r²SCAN predicts that Pd$_3$AuAs$_8$ (#148) has a ⟨V$_{Bader}$⟩(Pd) of 17.1 Å3, a ⟨V$_{Bader}$⟩(Au) of 20.3 Å3 and a ⟨V$_{Bader}$⟩(As) of 19.1 Å3.
r²SCAN predicts that Pd$_5$Au$_5$Al$_2$ (#12) has a ⟨V$_{Bader}$⟩(Pd) of 16.8 Å3, a ⟨V$_{Bader}$⟩(Au) of 18.5 Å3 and a ⟨V$_{Bader}$⟩(Al) of 6.4 Å3.
r2SCAN+rVV10 predicts that C17H19NO2 (Cc) has a ⟨V$_{Bader}$⟩(C) of 10.0 Å3, a ⟨V$_{Bader}$⟩(H) of 6.5 Å3, a ⟨V$_{Bader}$⟩(O) of 15.1 Å3 and a ⟨V$_{Bader}$⟩(N) of 9.9 Å3.
r²SCAN gives Li$_4$PtSiO$_6$ (#5) a ⟨V$_{Bader}$⟩(Li) of 2.9 Å3, a ⟨V$_{Bader}$⟩(Pt) of 12.4 Å3, a ⟨V$_{Bader}$⟩(Si) of 2.6 Å3 and a ⟨V$_{Bader}$⟩(O) of 12.4 Å3.
r²SCAN gives Mg$_4$VPt$_5$ (#123) a ⟨V$_{Bader}$⟩(Mg) of 5.1 Å3, a ⟨V$_{Bader}$⟩(V) of 9.8 Å3 and a ⟨V$_{Bader}$⟩(Pt) of 24.5 Å3.
r²SCAN gives LiSn$_3$Sb(PO$_4$)$_6$ (#146) a ⟨V$_{Bader}$⟩(Li) of 4.5 Å3, a ⟨V$_{Bader}$⟩(Sn) of 9.4 Å3, a ⟨V$_{Bader}$⟩(Sb) of 8.4 Å3, a ⟨V$_{Bader}$⟩(P) of 2.7 Å3 and a ⟨V$_{Bader}$⟩(O) of 16.1 Å3.
r²SCAN gives La$_8$CuIn$_2$ (#12) a ⟨V$_{Bader}$⟩(La) of 30.4 Å3, a ⟨V$_{Bader}$⟩(Cu) of 28.8 Å3 and a ⟨V$_{Bader}$⟩(In) of 39.1 Å3.
r2SCAN+rVV10 predicts that KLiInI$_3$ (#11) has a ⟨V$_{Bader}$⟩(K) of 22.8 Å3, a ⟨V$_{Bader}$⟩(Li) of 4.1 Å3, a ⟨V$_{Bader}$⟩(In) of 34.3 Å3 and a ⟨V$_{Bader}$⟩(I) of 54.7 Å3.
r²SCAN gives Y$_4$AsS$_2$ (#12) a ⟨V$_{Bader}$⟩(Y) of 20.6 Å3, a ⟨V$_{Bader}$⟩(As) of 35.2 Å3 and a ⟨V$_{Bader}$⟩(S) of 28.0 Å3.
r²SCAN gives K$_2$NaNpO$_5$ (#71) a ⟨V$_{Bader}$⟩(K) of 19.8 Å3, a ⟨V$_{Bader}$⟩(Na) of 11.3 Å3, a ⟨V$_{Bader}$⟩(Np) of 13.0 Å3 and a ⟨V$_{Bader}$⟩(O) of 17.9 Å3.
r²SCAN predicts that Li$_2$MgBr$_4$ (#65) has a ⟨V$_{Bader}$⟩(Li) of 4.0 Å3, a ⟨V$_{Bader}$⟩(Mg) of 5.9 Å3 and a ⟨V$_{Bader}$⟩(Br) of 37.8 Å3.
r²SCAN gives La$_2$Cu$_2$Al$_3$ (#12) a ⟨V$_{Bader}$⟩(La) of 24.7 Å3, a ⟨V$_{Bader}$⟩(Cu) of 22.6 Å3 and a ⟨V$_{Bader}$⟩(Al) of 16.8 Å3.
r²SCAN gives Cu2SiS3 (Cmc21) a ⟨V$_{Bader}$⟩(Cu) of 13.4 Å3, a ⟨V$_{Bader}$⟩(Si) of 6.4 Å3 and a ⟨V$_{Bader}$⟩(S) of 23.8 Å3.
r2SCAN+U predicts that Pu2HBr3 (C2/m) has a ⟨V$_{Bader}$⟩(Pu) of 24.9 Å3, a ⟨V$_{Bader}$⟩(H) of 10.7 Å3 and a ⟨V$_{Bader}$⟩(Br) of 35.9 Å3.
r²SCAN gives ScFe$_2$BC (#63) a ⟨V$_{Bader}$⟩(Sc) of 9.4 Å3, a ⟨V$_{Bader}$⟩(Fe) of 10.7 Å3, a ⟨V$_{Bader}$⟩(B) of 10.8 Å3 and a ⟨V$_{Bader}$⟩(C) of 12.1 Å3.
r2SCAN+U gives cubic Ni$_3$B$_7$O$_{13}$I boracite a ⟨V$_{Bader}$⟩(Ni) of 10.3 Å3, a ⟨V$_{Bader}$⟩(B) of 1.1 Å3, a ⟨V$_{Bader}$⟩(O) of 11.2 Å3 and a ⟨V$_{Bader}$⟩(I) of 34.3 Å3.